DFT results

Crystal, Symmetry, Case, Method, Result
AgCu2AsTe4, I-42m, -1.6% biaxial strain in the (001) plane, PBEsol, volume per atom 27.0 A^3/atom
W2IrNi, Pmm2, -3% strain applied along the [100] axis, r2SCAN, computed band gap Eg 0.00 eV
Sr2CuZnN, P4/mmm, -, PBEsol, "stiffness matrix element C33 162.9 GPa; stiffness matrix element C44 26.86 GPa; Drude ħω_p (rms average over x, y and z) 4.272 eV; ωp (basal plane) 3.651 eV; free-carrier plasma energy in the c direction 5.299 eV; product of resistivity and electron mean free path, averaged over directions 12.84 10⁻¹⁶ Ω m²"
Hg2SSe, P-4m2, -, SCAN+rVV10, volume per atom 27.1 A^3/atom